formula  space group  theory  result
Ca2Cu  C2/m  r2SCAN meta-GGA  first-neighbor distance r(Cu–Cu) 2.47 Å; nearest-neighbour Ca–Cu distance 2.98 Å
Mg2Pt3Al  P-3m1  r2SCAN meta-GGA  nearest-neighbour Mg–Pt distance 2.65 Å; nearest-neighbour Pt–Al distance 2.67 Å
La6CoPt2Br3  C2/m  r2SCAN+rVV10  nearest-neighbour La–Co distance 2.76 Å; nearest-neighbour La–Pt distance 2.92 Å; nearest-neighbour La–Br distance 3.32 Å
MoCr5  Cmmm  r2SCAN meta-GGA  first-neighbor distance r(Cr–Cr) 2.54 Å; nearest-neighbour Mo–Cr distance 2.59 Å
Fe3NiRh12  P4/mmm  r2SCAN meta-GGA  nearest-neighbour Ni–Rh distance 2.65 Å; first-neighbor distance r(Rh–Rh) 2.65 Å; nearest-neighbour Fe–Rh distance 2.66 Å
LaNiRhGe2  I-4m2  r2SCAN meta-GGA  nearest-neighbour Ni–Ge distance 2.44 Å; nearest-neighbour Rh–Ge distance 2.44 Å; nearest-neighbour La–Ge distance 3.25 Å
C15H14CoN2O4  P-1  r2SCAN+rVV10  nearest-neighbour H–C distance 1.08 Å; nearest-neighbour C–O distance 1.26 Å; nearest-neighbour N–C distance 1.34 Å; first-neighbor distance r(C–C) 1.38 Å; nearest-neighbour Co–O distance 2.02 Å
NaSc2PaO6  R3  r2SCAN meta-GGA  nearest-neighbour Sc–O distance 2.06 Å; nearest-neighbour Pa–O distance 2.19 Å; nearest-neighbour Na–O distance 2.38 Å
SrSn5Te7  Cmcm  r2SCAN+rVV10  nearest-neighbour Sn–Te distance 2.93 Å; nearest-neighbour Sr–Te distance 3.26 Å
Cu2Zn3(SO4)2(OH)6·4H2O  P-1  r2SCAN meta-GGA  nearest-neighbour H–O distance 0.97 Å; nearest-neighbour S–O distance 1.48 Å; nearest-neighbour Cu–O distance 1.94 Å; nearest-neighbour Zn–O distance 2.04 Å
Hf4BSe5  C2/m  r2SCAN meta-GGA  nearest-neighbour Hf–B distance 2.40 Å; nearest-neighbour Hf–Se distance 2.63 Å
BaAg2As2  P4/mmm  r2SCAN meta-GGA  nearest-neighbour Ag–As distance 2.75 Å; nearest-neighbour Ba–As distance 3.42 Å
Mn3Fe2O8  Pmn2_1  r2SCAN+U  nearest-neighbour Mn–O distance 1.88 Å; nearest-neighbour Fe–O distance 1.90 Å
AgFeO3  R-3  r2SCAN+U  nearest-neighbour Fe–O distance 1.93 Å; nearest-neighbour Ag–O distance 2.18 Å
Ra3TiNb2O9  C2/m  r2SCAN+U  nearest-neighbour Nb–O distance 1.98 Å; nearest-neighbour Ti–O distance 2.09 Å; nearest-neighbour Ra–O distance 2.90 Å
CuMgO2  I41/amd  r2SCAN+U  nearest-neighbour Cu–O distance 1.98 Å; nearest-neighbour Mg–O distance 2.08 Å
Sr2RhIrGe2  Ibam  r2SCAN+rVV10  nearest-neighbour Ir–Ge distance 2.46 Å; nearest-neighbour Rh–Ge distance 2.47 Å; nearest-neighbour Sr–Ge distance 3.21 Å
YbTh(PO4)2  C2  r2SCAN meta-GGA  nearest-neighbour P–O distance 1.51 Å; nearest-neighbour Th–O distance 2.39 Å; nearest-neighbour Yb–O distance 2.41 Å
FeBrF3  P2_1  r2SCAN+U+rVV10  nearest-neighbour Fe–F distance 1.77 Å; first-neighbor distance r(Br–Br) 2.56 Å
Ca3LaY2Te6  C2/m  r2SCAN+rVV10  nearest-neighbour Ca–Te distance 3.09 Å; nearest-neighbour Y–Te distance 3.11 Å; nearest-neighbour La–Te distance 3.20 Å
CoRuSn4  I422  r2SCAN meta-GGA  nearest-neighbour Co–Ru distance 2.73 Å; nearest-neighbour Co–Sn distance 2.79 Å
BaCeNiSe4  P2_1/m  r2SCAN+rVV10  nearest-neighbour Ni–Se distance 2.33 Å; nearest-neighbour Ce–Se distance 2.93 Å; nearest-neighbour Ba–Se distance 3.24 Å
TiCr2Co9  R3m  r2SCAN meta-GGA  first-neighbor distance r(Co–Co) 2.43 Å; nearest-neighbour Cr–Co distance 2.47 Å; nearest-neighbour Ti–Co distance 2.51 Å
PdAg4Au5  P-1  r2SCAN meta-GGA  first-neighbor distance r(Au–Au) 2.85 Å; first-neighbor distance r(Ag–Ag) 2.86 Å; nearest-neighbour Ag–Au distance 2.87 Å; nearest-neighbour Pd–Au distance 2.87 Å
Ba5SrLa2Fe4O15  Cc  r2SCAN+U  nearest-neighbour Fe–O distance 1.84 Å; nearest-neighbour La–O distance 2.38 Å; nearest-neighbour Sr–O distance 2.44 Å; nearest-neighbour Ba–O distance 2.57 Å
NiPd2Al3  P4/mmm  r2SCAN meta-GGA  nearest-neighbour Ni–Al distance 2.51 Å; nearest-neighbour Pd–Al distance 2.63 Å
VFeNiGa  I-4m2  r2SCAN meta-GGA  nearest-neighbour Fe–Ga distance 2.50 Å; nearest-neighbour V–Fe distance 2.50 Å; nearest-neighbour V–Ni distance 2.50 Å
YbCo2Si2  I4/mmm  r2SCAN meta-GGA  nearest-neighbour Co–Si distance 2.25 Å; nearest-neighbour Yb–Si distance 2.99 Å
C15 CeOs2  -  r2SCAN meta-GGA  first-neighbor distance r(Os–Os) 2.68 Å; nearest-neighbour Ce–Os distance 3.15 Å
Zr2NS  P6_3/mmc  r2SCAN meta-GGA  nearest-neighbour Zr–N distance 2.28 Å; nearest-neighbour Zr–S distance 2.68 Å
Mg3Pd2Ga2  R-3m  r2SCAN meta-GGA  nearest-neighbour Pd–Ga distance 2.55 Å; nearest-neighbour Mg–Pd distance 2.77 Å; first-neighbor distance r(Mg–Mg) 2.83 Å
Sr6Bi3O2  I4/mmm  r2SCAN+rVV10  nearest-neighbour Sr–O distance 2.43 Å; nearest-neighbour Sr–Bi distance 3.41 Å